DFT results

We ran HSE06 hybrid DFT on the La<sub>Zr</sub>-N<sub>O</sub> associate in ordered Hf<sub>0.5</sub>Zr<sub>0.5</sub>O<sub>2</sub> (Pc) (polar orthorhombic phase, Hf and Zr in alternate (001) planes, charge +1, spin 1/2, on the O site with 2 Hf and 2 Zr at a mean 2.19 Å, about C1 symmetry, nucleus: O with 1 N at 1.35 Å, 1 Zr at 2.25 Å and 2 Hf at 2.33 to 2.45 Å, 1.35 Å from the atom with the most spin) and found that its ¹⁷O A-tensor eigenvalue of smallest magnitude is 12.8 MHz, its principal component of A(¹⁷O) with the second-largest magnitude is 16.3 MHz, its ¹⁷O HFC principal value A<sub>ii</sub> (greatest in magnitude) is -104 MHz and its core-polarization contribution to the ¹⁷O isotropic hyperfine coupling constant is 32.4 MHz.

When Zr-site-substituted BaZrO<sub>3</sub> in the perovskite structure (2 Hf per 8 f.u.) (one quasi-random cell, stress-free, space group Cmcm, pseudocubic axes a ≤ b ≤ c) is calculated with DFT (PBEsol) (remark: the same calculation in r2SCAN+rVV10 missed its lab check; its symmetry isn't settled), the a-axis soft-mode frequency is 97 1/cm, the frequency of the soft mode polarized along b is 100 1/cm, the soft-mode frequency ω<sub>s</sub> in the c direction is 100 1/cm, the a-axis soft-mode contribution normalized to the a-axis ionic dielectric constant is 0.17, the soft-mode fraction of the ionic dielectric constant along b is 0.26 and the soft-mode fraction of the ionic dielectric tensor component ε<sub>ion</sub>,cc is 0.26.

When the gas-phase dissociative ionization e⁻ + Fe(acac)3 → Fe(acac)2 + acac⁺ (rearranged) + 2 e⁻ (acac: acetylacetonato) is calculated with PBE0-D3(BJ)//ωB97X-D3(BJ) (remark: not checked against measurements), the E<sub>th</sub> (thermochemical, 0 K) is 10.45 eV.

We ran DD-r²SCAN on the P<sub>Si</sub>-P<sub>Si</sub> associate in β-silicon nitride (overall spin moment 1 μB when the defect charge is -1, 0 μB when it is -2) (remark: it has rearranged away from the named sites; one charge is never the lowest (negative U); such values missed their lab check) and found that its vertical photoluminescence energy for electron capture at charge -1 is 0.69 eV, its Franck-Condon photoionization energy for electron release from charge -2 is 3.41 eV, its classical (Franck-Condon) emission energy for radiative hole capture at charge -2 is 3.54 eV and its vertical optical transition energy for hole ionization at q = -1 is 6.26 eV.

We ran HSE06 on r²SCAN geometries on an O atom (of a hydroxyl; neighbours Ga at 1.90 Å (which has 4 O), Ga at 1.90 Å (4 O); H at 0.969 Å; 0.97 Å from the defect) at interstitial H (charge +1; as a hydroxyl; nearest metals Ga at 2.5 Å, Ga at 2.5 Å, Ga at 2.8 Å, Zn at 3.1 Å and Zn at 3.3 Å) in amorphous Ga-Zn mixed oxide with a molar Ga-to-Zn ratio of 5:1 (remark: such values missed their lab check; a learned potential made the glass) and found that its ¹⁷O quadrupolar coupling constant C_Q is 7.73 MHz and its electric-field-gradient (EFG) asymmetry η is 0.66.

We ran LC-ωPBE-D3(BJ)/SMD//B3LYP-D4 on the aqueous oxidation of the Si-H bond of Si(OSiH<sub>3</sub>)<sub>2</sub>(SiH<sub>3</sub>)-H (a cluster model of silicon's native oxide) by ClO⁻ (microsolvated by 3 additional H2O, c(etchant) = 1 mol/L, oxidation in multiple steps) (remark: this method missed its lab check; the change with temperature is unreliable; only the oxidant's O transfer was searched, and its Cl transfer may be much faster) and found that its per-bond log10 TST rate (rate in s⁻¹) for 1 M etchant at T = 80 °C is -1.8.

We ran DD-PBE0 on HSE06 geometries on Ag on Si's site in 4H-SiC (P63mc) (4H polytype, charge -1, spin 1, on the hexagonal site of Si, about C3v symmetry, nucleus: Si with 4 C at 1.84 to 1.90 Å, 1.84 Å from the atom with the most spin, mean of 6 alike) (remark: the isotropic part lacks core polarization) and found that its ²⁹Si isotropic hyperfine coupling constant is 6.91 MHz and its anisotropic ²⁹Si hyperfine constant b (A∥ = a + 2b) is -0.35 MHz.

When a Ga atom (bonded to 5 O; 3.90 Å from the defect) at interstitial H (charge -1; as H on metal; nearest metals Ga at 1.5 Å, Ga at 2.2 Å, Ga at 2.6 Å, Ga at 3.2 Å and Ga at 3.3 Å) in amorphous In-Ga mixed oxide with a molar In-to-Ga ratio of 1:5 is calculated with HSE06 on r²SCAN geometries (remark: such values missed their lab check; a learned potential made the glass; usually not the lowest form at this charge), the ⁷¹Ga quadrupole coupling constant (C_Q) is 15.8 MHz.

We ran rev-vdW-DF2 on the reaction cyclo[CH2CH2CHCHCH]* → CpH* + H* on Ir(100) (remark: not checked against measurements) and found that its ΔE of reaction with adsorbates at infinite separation is -0.82 eV.

We ran ωB97M-V//ωB97X-D3(BJ) on the addition channel of the gas-phase OsO<sub>4</sub> + HBr reaction leading to OsO<sub>3</sub>(OH)Br (remark: not checked against measurements) and found that its ΔH‡(298 K) relative to separated reactants on the singlet surface is 86.2 kJ mol⁻¹.

We ran r²SCAN+rVV10 on the reaction B(CH3)3(g) → B(CH3)2* + CH3* (dissociative adsorption; the two halves go to the two atoms of one dimer) at whichever two nearby dimer atoms give the lowest path (bare Ge and bare Ge) on bare Ge(001)-2×1 surface (in-plane supercell area 2.56 nm²) and found that its R(B-Ge) in the transition-state geometry, new bond is 2.30 angstrom, its R(C-Ge) in the transition-state geometry, new bond is 2.17 angstrom, its TS bond length of the B–C bond that is cleaved is 1.94 angstrom and its lower bound on the size of the imaginary frequency along the reaction coordinate at the TS is 270 1/cm.

We ran r²SCAN+rVV10//rev-vdW-DF2 on AlI3 adsorbed on Al/Ni-terminated NiAl(110) precovered with 2.4 acac per nm² (1.64 nm² cell, acac: acetylacetonate) (remark: the same calculation in rev-vdW-DF2 missed its lab check on clean surfaces; it may split as it lands) and found that its adsorption energy, with more negative values meaning stronger binding is -1.73 eV.